Calculated properties

formula	case	theory	remark	²³Na isotropic hyperfine coupling constant [MHz]	²³Na dipolar hyperfine coupling T (A∥ = a_iso + 2T) [MHz]
α-quartz silica	sodium interstitial, charge 0, spin 1/2, about C1 symmetry, nucleus: Na with 6 O at 2.18 to 2.42 Å, part of the defect, 2.71 Å from the atom with the most spin	PBEsol on HSE06 geometries	this charge is never the stable one; the isotropic part lacks core polarization	12.8	0.44